formula	space group	system	theory	remark	displacement d_max of the most displaced host atom [Å]
Cu2TlTe2	I4/mmm, No. 139	neutral interstitial Cu (Cu_{i}), 25-atom simulation cell	r²SCAN	-	0.402
In4Ga3AlN8	P3m1, No. 156	neutral interstitial In (In_{i}), 48-atom simulation cell	r²SCAN	doubtful: the cell, or its vacuum, may be too small for this result	1.938
ScGaN2	P3m1, No. 156	neutral O interstitial defect (O_{i}), 36-atom simulation cell	GGA-PBEsol	-	0.618
Co3NiSi8	Cmmm, No. 65	neutral H interstitial defect (H_{i}), 24-atom simulation cell	DFT-LDA	-	0.151
Hf2S	P63/mmc, No. 194	neutral N interstitial defect (N_{i}), 24-atom simulation cell	GGA-PBE	-	0.101
Ga3P2Bi	I-4m2, No. 119	neutral interstitial Ga (Ga_{i}), 30-atom simulation cell	GGA-PBE	-	0.233
Sn2GeSiO8	Cmm2, No. 35	neutral O-site vacancy (V_{O}) (site 1 of 4), 24-atom simulation cell	GGA-PBEsol	-	0.587
HfZr2TiO8	I-42m, No. 121	neutral interstitial Hf (Hf_{i}), 24-atom simulation cell	r²SCAN	-	0.353